Task: estimate the PBEsol result for CdNiC2O6 (R-3) (+2% biaxial strain in the (0001) plane).
Answer: lowest optical phonon at the zone centre (negative if imaginary) 134.1 cm⁻¹

Task: estimate the LC-ωPBE result for Y2GeO5 (Cmc21) (on the lattice of Bi2GeO5).
Answer: calculated smallest direct gap 9.785 eV

Q: What does r2SCAN+D4 give for CdSiPBi (I2₁2₁2₁) (uniaxial strain ε = +1.2% along [010])?
A: The energy relative to the unstrained cell is 0.617 meV/atom and the uniaxial stress, positive in tension is 0.626 GPa.

Q: What does MS1 give for NiYO₃ (R-3c)?
A: The density of states within about 0.2 eV of the Fermi level is 0.334 states/eV per atom.

Q: What does LDA give for Sr2MgZn (Cmmm)?
A: The density of states within about 0.4 eV of the Fermi level is 0.792 states/eV per atom.

Q: What does HSE06+D3(BJ) give for Ca₃Sb₂S₄Te₂ (R-3m) (+1.5% (0001) biaxial strain) (remark: without LO-TO splitting)?
A: The highest zone-center phonon frequency is 322 cm⁻¹.

Task: estimate the HSE06 result for AgTi₂ (I4/mmm) (uniaxial strain ε = +2% along [100]) (remark: without LO-TO splitting).
Answer: highest zone-center phonon frequency 311 cm⁻¹

Q: What does r2SCAN give for Sn₂Ag₂CaBa (Imm2) (-2.25% (100) biaxial strain)?
A: The volume is 27 Å³ per atom.

Task: estimate the PBEsol result for Co4Si (I4/m) (-1.5% uniaxial strain along [001], other dimensions held) (remark: without LO-TO splitting).
Answer: highest zone-center phonon frequency 341 cm⁻¹

Q: What does HSE06 give for SrCa₂I₆ (P-62m)?
A: The density is 4.679 g/cm³, the mean distance to the nearest neighbour is 3.306 Å, the lattice constant a is 8.570 Å, the lattice constant c is 5.185 Å and the mean distance from the I site to its first shell of neighbours is 3.769 Å.

Q: What does r2SCAN give for La2Ag3AuSi4 (C222)?
A: The formation energy is -0.5 eV per atom.

Q: What does SevenNet-l3i5 (machine-learned potential) give for Co₂TaB₂ (I4/mmm) (-2.25% (110) biaxial strain) (remark: without LO-TO splitting)?
A: The highest zone-center phonon frequency is 841 cm⁻¹.